Simulation summary

| formula | symmetry | case | theory | result |
|---|---|---|---|---|
| AlCaHSi | P3m1 | - | HSE06 | computed band gap 0.89 eV |
| Cs2P2Se6 | Immm | - | r²SCAN+rVV10 | net moment 0.00 μB per atom |
| Ca2HfO6Ti | R3 | spin-unpolarized | r2SCAN | energy of formation -3.52 eV per atom |
| gamma-triphosphorus pentanitride | Imm2 | - | phonons at Γ and the response to a field (r²SCAN) | static permittivity, as AMSET was given it 9.6; polar phonon's effective energy 106 meV |
| Ca2LiN | P-3m1 | - | r2SCAN | energy of formation -0.64 eV per atom |
| NaCa4TlN2 | P-6m2 | - | r²SCAN+rVV10 | volume 24.8 Å³ per atom |
| Ag2HgI2S | Cmc2_1 | - | at 0 K, r²SCAN+rVV10 | largest clamped Pockels coefficient r 4.58 pm/V; clamped n³r in the best direction 53.9 pm/V; largest clamped n³r over the permittivity along the field 5.29 pm/V |
| In3O6Sc | R3 | - | a calculation of effective masses (r²SCAN on HSE06's structure, without spin-orbit coupling) | hole mass in the lightest direction 2.78 mₑ; hole mass in the heaviest direction 4.36 mₑ; holes' distance to the next band at their edge 0.22 eV; electrons' least distance to the next band, among the states near their edge 2.76 eV; holes' least distance to the next band, among the states near their edge 0.00 eV |
| CsO2Sc | P6_3/mmc | carriers: electrons | full matrix elements in PBEsol, on HSE06's bands | electron mobility from full matrix elements 72 cm²/(V s) |
| BBeTh | P6_3/mmc | - | r2SCAN | density 8.97 g/cm³; cohesive energy 5.52 eV/atom; states at Fermi level 0.665 per eV per atom |
| Se4Ti5 | I4/m | - | r2SCAN | density 5.63 g/cm³; energy above competing phases -14 meV/atom; cohesive energy 4.90 eV/atom; states at Fermi level 0.74 per eV per atom |
| MoTe4W | P-6m2 | - | HSE06+D3 | energy of formation -0.16 eV per atom |
| InOF | Fddd | - | r2SCAN | computed Kane energy of the transition across the least direct gap 0.87 eV |
| CaEr2Hg6 | P6/mmm | - | PBEsol | energy of formation -0.52 eV per atom |
| BaBeLa2O5 | I4/mcm | - | HSE06 | computed band gap 5.08 eV |
| H4MgNiTb | P2_13 | element: Ni | r²SCAN, with a core hole | mean Ni 2p3/2 binding energy with a core hole 853.97 eV; range of the Ni 2p3/2 binding energies over the sites 0.00 eV |